First-principles data

formula	symmetry	functional	mean atomic volume [Å3/atom]
Hf2LiN3	Cmce	hybrid DFT (HSE06)	14.5
HfO4Sn	P2/c	hybrid DFT (HSE06)	12.1